amorphous gallium-zinc oxide (1:1 Ga:Zn), Zn atom (bonded to 4 O; 3.90 Å from the defect) (the higher in coupling of 2 such) at an O vacancy (charge 0; the missing O was bonded to 1 Ga and 3 Zn; nearest metals Zn at 1.4 Å, Zn at 1.8 Å, Zn at 2.1 Å, Ga at 2.2 Å and Ga at 3.5 Å) | HSE06 on r2SCAN geometries (remark: such values missed their lab check; a learned potential made the glass) | ⁶⁷Zn NMR quadrupolar coupling parameter C_Q: 28.1 MHz
short-circuited Zr(0001)/Pca2_1-Hf0.5Zr0.5O2(001)/Zr(0001) heterostructure, 8 cation monolayers, chemically ordered, hcp Zr epitaxially strained to the ferroelectric, atomically sharp interfaces, monodomain, P referenced to the Fm-3m fluorite phase | RPBE on r2SCAN+rVV10 geometries (remark: not checked against measurements; the electrode is strained by up to 6.6%; an electrode reconstructed) | out-of-plane electric field in the film (negative when opposite to the polarization): 3.3 MV/cm
wurtzite GaN with Ca on 33.3% of the cation sites and Nb on 16.7% of the cation sites, stress-free, one quasi-random Ga24Ca16Nb8N48 cell, uniform polarization reversal through the layered hexagonal structure | r2SCAN (remark: the same calculation in r2SCAN+rVV10 missed its lab check; real films switch at far lower fields) | intrinsic coercive field from max. dE/dP along the path, forward switching: 15.7 MV/cm | intrinsic coercive field from the maximum slope of the switching path, backward: 18.3 MV/cm
diamond cubic Si (space group Fd-3m), Pt on Si's site next to interstitial F, in its lowest form at each charge | HSE06 | acceptor level (1−/0) above Ev: 0.74 eV | shift per unit pressure of the (0/-1) defect level measured from the valence band edge, ET − EV: -34 meV/GPa | rate of change with pressure of EC − ET for the (0/-1) level: 16 meV/GPa
zinc-blende ZnS, Vac_Zn-H_i complex, charge -1, atom: S with 1 H at 1.36 Å and 3 Zn at 2.38 to 2.39 Å, 1.4 Å from the defect | r2SCAN (remark: leaves out electrons in basins with no nucleus) | ground-state partial charge on sulfur from Bader analysis: -0.49 e | change in S Bader charge relative to the perfect crystal: 0.45 e
reaction of Co(tmeda)Cl2 with O in the gas phase to form Co(CH3N(CH2)CH2CH2N(CH3)CH3)Cl2 + OH, tmeda: tetramethylethylenediamine | ωB97M-V//ωB97X-D3(BJ) (remark: this method missed its lab check on activation energies; spin-contaminated; a far lower saddle may exist) | enthalpy barrier at 298 K with respect to the free reactants on the doublet potential energy surface: -32.8 kJ mol⁻¹
hydroxylated α-Al2O3(0001), with 15.3 bridging OH per nm², band of the C-H stretch of CH2 bonded to two C (the higher in wavenumber of 2 such; one mode per cell) at the reacting site after the step Ru(chd)(CO)3 → Ru(chd)(CO)2* + CO (chd = 1,3-cyclohexadiene), 1.4 nm² cell | PBEsol (remark: not checked against measurements; the product may have lower forms) | per-cell infrared absorption intensity for light polarized normal to the surface: 0.9 km/mol
gaseous GeF3Br, name: bromotrifluorogermane | G0W0@ωB97X-D3(BJ)//ωB97X-D3(BJ) | binding energy of occupied level 1 counted down from the HOMO, degenerate levels counted once: 12.5 eV | binding energy of occupied level 2 counted down from the HOMO, degenerate levels counted once: 14.4 eV | binding energy of occupied level 3 counted down from the HOMO, degenerate levels counted once: 15.8 eV | binding energy of occupied level 4 counted down from the HOMO, degenerate levels counted once: 16.2 eV | binding energy of occupied level 5 counted down from the HOMO, degenerate levels counted once: 17.1 eV | binding energy of occupied level 6 counted down from the HOMO, degenerate levels counted once: 17.7 eV
In-Ga-Zn oxide (amorphous, 1:4:1 metal atomic ratio), O atom (bonded to 3 Ga and 1 Zn; 3.58 Å from the defect) at interstitial H (charge +1; as a hydroxyl; nearest metals Zn at 2.5 Å, Ga at 2.5 Å, Ga at 2.6 Å, Zn at 2.6 Å and Ga at 2.7 Å) | r2SCAN (remark: not checked against measurements; a learned potential made the glass; without the cell's charged background, about 0.2 eV higher per unit of positive charge; with the core hole its sign may differ) | ΔEB(O 1s, initial state) with respect to the pristine-film O average: 0.47 eV | initial-state oxygen 1s core-electron binding energy minus that of the same atom without the defect: 0.16 eV
hydroxylated wurtzite ZnO(0001), with 5.6 bridging OH per nm², surface Zn atom (bonded to 4 O; 1.3 Å below the adsorbate-free surface's top heavy atom; one of 3 alike) beside reacted HCOOH (split into OH (on Zn) and CHO (on O and Zn)), coverage 0.92 per nm² | r2SCAN ΔSCF on r2SCAN+rVV10 geometries (remark: the slab has an unscreened polarization field; other products may be lower) | Zn 2p3/2 final-state shift vs. the substrate line: 0.21 eV
m-ZrO2, La_Zr-Vac_O complex, charge -2, spin 1/2, on the O site with 3 Zr at a mean 2.09 Å, about C1 symmetry, nucleus: Zr with 6 O at 2.16 to 2.46 Å, with the most spin | DD-PBE0 on HSE06 geometries (remark: hardly checked against measurements for such a metal; the orbital term is left out, and may be large; the isotropic part lacks core polarization) | ⁹¹Zr anisotropic hyperfine coupling constant b (A∥ = a + 2b): 12.6 MHz
HfO2 (polar orthorhombic Pca2₁) doped with Sr on 6.25% of the cation sublattice and charge-balanced by vacancies on 3.12% of O sites, biaxially strained (-2%) (111) film, single Hf30Sr2O62 SQS, coherent polarization reversal, O-crossing path through Pbcm (cation planes traversed) | r2SCAN+rVV10 | average volume per cation in the transition-state structure: 32.56 Å3 | calculated electronic band gap (at the transition state): 3.98 eV
rearranged form of amorphous Si3N4 with NH2 and NH, then modified (added HF: 0.9 per nm²), recoil ejection of SiF from the surface, kick along the outward normal to the group SiF as a whole, which has 3 Si-N bonds to the surface and whose Si lies 2.60 Å below the highest atom, 1.16 nm² cell at 0 K | r2SCAN (remark: a learned potential made the glass; on a coarse k-mesh that may miss the band edges) | calculated slab band gap before the recoil: 4.19 eV
transition state for conversion of Zr(OH)3Cl and H2O into Zr(OH)4 and HCl by homogeneous vapor-phase protonolysis, singlet PES | ωB97X-D3(BJ) | bond-forming H···Cl distance: 1.40 Å | Mayer bond order of the incipient H···Cl bond: 0.72
one iridium atom adsorbed on the (111) surface of iridium already carrying 3.9 nitrogen atoms per square nanometer, simulation cell of 1.03 nm² in the surface plane | RPBE//rev-vdW-DF2 (remark: the same calculation in rev-vdW-DF2 missed its lab check on clean surfaces) | formation energy relative to the Ir bulk phase: 1.95 eV | ΔE_ads relative to the clean surface (positive = weaker adsorption): 0.23 eV
cubic BN, C_B-C_B complex, charge -1, spin 1/2, about C1 symmetry, nucleus: C with 2 N at 1.43 to 1.44 Å and 1 C at 1.45 Å, part of the defect and with the most spin | HSE06 (remark: this charge is never the stable one) | ¹³C isotropic hyperfine parameter a_iso: 640 MHz | ¹³C anisotropic hyperfine parameter b (A∥ = a + 2b): 53.5 MHz | Voronoi spin population of the atom: 0.511 electrons | s contribution to the site's PAW-sphere spin magnetisation: 0.091 electrons | integrated p spin density inside the atomic PAW sphere: 0.305 electrons